DFT results

Within PBEsol, the (11-20) surface of Ga3AlAs4 (R3m) (4.0 Å film) is found to have an E_surf of 0.59 J/m².
Within PBEsol, a (11-20)-oriented rhombohedral Al2NP surface (R3m) (thickness t = 3.5 Å) is found to have an E_surf of 0.53 J/m².
Within WC, the (10-10) surface of L11 NiCu (R-3m) (5.8 Å film) (remark: doubtful: it includes the strain energy of another functional's geometry) is found to have an E_surf of 2.27 J/m².
Within PET-OMat-S (machine-learned potential), the (11-20) surface of Cd2AsCl (R3m) (6.6 Å film) is found to have an E_surf of 0.13 J/m².
a (001)-oriented monoclinic PdSeS surface (P21/c) (thickness t = 11.3 Å) was studied in PBEsol, where its E_surf equals 0.69 J/m².
The (100) surface of CaFeCoP2 (I-4m2) (3.8 Å film) was studied in PET-OMat-S (machine-learned potential), where its E_surf equals 1.43 J/m².
Within PBEsol, a (001)-oriented B1 HfC surface (thickness t = 11.6 Å) (remark: doubtful: it includes the strain energy of another functional's geometry) is found to have an E_surf of 1.99 J/m². Experimentally, HfC (phase not stated) has a mean surface energy of 1.825 J/m² (1773 K, multiphase equilibrium).
a (100)-oriented orthorhombic GeSiO4 surface (Pmn21) (thickness t = 8.3 Å) was studied in LDA (remark: doubtful: it includes the strain energy of another functional's geometry), where its E_surf equals 2.63 J/m².
Within PBEsol, a (110)-oriented cubic MgSc2Al surface (Fm-3m) (thickness t = 4.9 Å) is found to have an E_surf of 1.38 J/m².
The (100) surface of ScIrSi3 (I4mm) (8.1 Å film) was studied in MACE-MPA-0 (machine-learned potential), where its E_surf equals 1.19 J/m².
Within WC, the (001) surface of CuZr2 (I4/mmm) (22.1 Å film) (remark: doubtful: it includes the strain energy of another functional's geometry) is found to have an E_surf of 2.30 J/m².
Within MACE-MPA-0 (machine-learned potential), a (100)-oriented FeB-type HfSi surface (thickness t = 6.9 Å) is found to have an E_surf of 2.26 J/m².
Within PBE, a (11-20)-oriented rhombohedral Ga5P3As2 surface (R3m) (thickness t = 4.0 Å) is found to have an E_surf of 0.50 J/m².
Within LDA, a (100)-oriented rutile SnO2 surface (thickness t = 4.8 Å) (remark: doubtful: it includes the strain energy of another functional's geometry) is found to have an E_surf of 1.62 J/m².
Within PBEsol, a (11-20)-oriented hexagonal CoCu surface (P-6m2) (thickness t = 8.6 Å) is found to have an E_surf of 2.29 J/m².
a (010)-oriented orthorhombic Nb2AsP surface (Imm2) (thickness t = 15.3 Å) was studied in r2SCAN+D3(BJ)-ATM, where its E_surf equals 2.90 J/m².